Calculated properties

Q: What does a calculation of effective masses (r²SCAN on HSE06's structure, without spin-orbit coupling) give for Cs2PdAuCl5 (P4/mmm)?
A: The heavier of the conduction- and valence-band density-of-states masses with the r²SCAN functional is 3.38 mₑ.

Q: What does a calculation of effective masses (r²SCAN on HSE06's structure, without spin-orbit coupling) give for PdCuRb2Cl5 (P4/mmm, #123)?
A: The heavier of the conduction- and valence-band density-of-states masses with the r²SCAN functional is 2.24 mₑ.